When N on C's site with added H near the interface of nitrided SiO2 on the polar faces of 4H-SiC (nitrided SiO₂/4H-SiC interface 1 (Si face, (0001)), 1.4 Å into the 4H-SiC) is calculated with DFT-r2SCAN (remark: one site in one model; its depth differs with its charge; not checked against measurements), the H trapping energy relative to the H interstitial 4.9 Å into 4H-SiC (positive = bound), EF = EV of 4H-SiC is 1.48 eV and the hydrogen binding energy (> 0 if bound) relative to the interstitial 4.9 Å within 4H-SiC, EF at mid-gap of 4H-SiC is 1.48 eV.
We ran LAK on r²SCAN geometries on an O atom (bonded to 2 In and 2 Zn; 2.52 Å from the defect) at interstitial H (charge -1; as H on metal; nearest metals Zn at 1.9 Å, In at 1.9 Å, Zn at 2.2 Å, Zn at 2.5 Å and Zn at 3.2 Å) in amorphous In-Ga-Zn-O (In:Ga:Zn = 1:1:4) (remark: such values missed their lab check; a learned potential made the glass; usually not the lowest form at this charge; includes a lasting rearrangement of the glass) and found that its electric quadrupole coupling constant C_Q of the O-17 nucleus is -1.81 MHz.
When the prereaction complex for the ligand exchange Ta(CH₃)₂I₃(g) + Al(CH₃)₃(g) → Ta(CH₃)₃I₂(g) + Al(CH₃)₂I(g) (2S+1 = 1) is calculated with ωB97X-D3(BJ), the Ta–I distance (bond broken in the reaction) is 2.72 angstrom, the tantalum-iodine bond order from Mayer analysis for the bond that the reaction breaks is 0.98, the Al–C distance (bond broken in the reaction) is 1.97 angstrom, the aluminum-carbon bond order from Mayer analysis for the bond that the reaction breaks is 1.04, the Ta–C distance (bond formed in the reaction) is 4.42 angstrom and the Mayer bond order of the Ta–C bond formed in the reaction is 0.00.
When the Cr-Sn pair (Crᵢ–Sn_Si) in diamond cubic Si (charge +1, spin 5/2, about C2v symmetry, nucleus: Si with 4 Si at 2.33 to 2.35 Å, 4.8 Å from the atom with the most spin, mean of 2 alike) is calculated with r²SCAN on HSE06 geometries, the spin density integrated over the atom's Voronoi cell is 0.009 electrons.
We ran RPBE//rev-vdW-DF2 on the reaction CH3CH2CH3* → CH3CH2CH2* + H* on Pt(111) (remark: not checked against measurements) and found that its surface reaction energy ΔE, each adsorbate in its own cell is 0.18 eV.
When substitutional Rh on the Ca site (Rh_Ca) in cubic CaF₂ (Δμi = 0 for all elements, relative to the elemental phases) is calculated with r²SCAN with HSE06 band edges (remark: not checked against measurements), the formation energy with the Fermi level at midgap is 8.62 eV and the favoured charge state with the Fermi energy at the middle of the band gap is 0.00 e.
We ran detailed balance with unit sticking on r²SCAN+rVV10//rev-vdW-DF2 on CH₂NH adsorbate on Al/Cu-terminated θ-phase CuAl₂(101) (remark: the same calculation in rev-vdW-DF2 missed its lab check on binding energies) and found that its desorption rate constant at 200 °C, log10(k/s⁻¹) is -1.4, its desorption rate constant at 300 °C, log10(k/s⁻¹) is 2.0 and its desorption rate constant at 400 °C, log10(k/s⁻¹) is 4.3.
When a single adatom of Co on Cu(111) with one quarter of its top-layer sites taken by Bi is calculated with transition-state theory on r²SCAN+rVV10 (remark: not checked against measurements; the added element's arrangement is assumed), the jump rate per path along the easiest diffusion direction at 25 °C is 16000 s⁻¹, the jump rate per path along the easiest diffusion direction at 100 °C is 730000 s⁻¹, the jump rate per path along the easiest diffusion direction at 250 °C is 5.5e+07 s⁻¹ and the jump rate per path along the easiest diffusion direction at 400 °C is 6.1e+08 s⁻¹.
When an O atom (bonded to 3 Ga; 3.36 Å from the defect) at an O vacancy (charge +2; the missing O was bonded to 2 Ga; nearest metals Ga at 1.6 Å, Ga at 2.7 Å, Zn at 2.8 Å, Ga at 3.1 Å and In at 3.5 Å) in amorphous In-Ga-Zn-O (In:Ga:Zn = 1:3:2) is calculated with DFT-r2SCAN (remark: such values missed their lab check; a learned potential made the glass; includes a lasting rearrangement of the glass), the electric quadrupole coupling constant C_Q of the O-17 nucleus is 6.50 MHz and the electric field gradient asymmetry parameter is 0.41.
When monolayer SnS2 on a polar monolayer of α-In2Se3-type Al2Se3 (1×1 on 1×1 cells, the polar layer strained to fit, the polar layer's dipole towards SnS2, which lies on its fourfold side) is calculated with r²SCAN+rVV10 (remark: not checked against measurements; rough, as the gap is nearly or fully closed), the calculated band-gap energy is 0.00 eV.
We ran ωB97M-V/SMD//B3LYP-D4 with 12 explicit outer waters plus a DLPNO-CCSD(T) correction found without them on Au(C₃H₄N₂)(OH)(aq) + C₃H₃N₂⁻ = Au(C₃H₃N₂)₂⁻ + H₂O (ligand, in any protonation state: imidazole) (remark: the same calculation in ωB97M-V/SMD missed its lab check; the method's mean absolute error on like measurements is 2.3 log units) and found that its log K for binding at 25 °C is 10.6.
When the reaction MoOCl4* + Si* → MoOCl3* + SiCl* on Mo(321) precovered with 5.4 Si per nm² (1.11 nm² cell) is calculated with RPBE//rev-vdW-DF2 (remark: it may split as it lands; a lower minimum lies just before the saddle; only an estimate, as no saddle converged), the Ea relative to separately adsorbed reactants is 0.02 eV.